Si(001)-2×1 surface without adsorbates, band of the symmetric C-H stretch of CH3 bonded to Si (one mode per cell) at the reacting site after the step SiH3CH3(g) → SiH2CH3* + H* (at neighbouring atoms of two dimers in one row (bare Si and bare Ge)), cell area 2.4 nm² by PBEsol (remark: not checked against measurements; the product may have lower forms) → IR intensity per cell with the field normal to the surface 0.0 km/mol
amorphous SiO2 with 4.1 OH/nm², band of the Si-O stretch of OH bonded to Si (mixed with the motion of the slab's own bonds; the lower in wavenumber of 2 such; one mode per cell) at the reacting site before the step O-H* + O-SiMe2(NMe2)* → (O)2SiMe2* + HNMe2 (earlier: SiMe2(NMe2)2 binds at O-H and loses NMe2 as HNMe2), cell area 1.5 nm² by r²SCAN+rVV10 (remark: not checked against measurements; one small patch, and a learned potential made the glass) → IR intensity per cell with the field normal to the surface 8.2 km/mol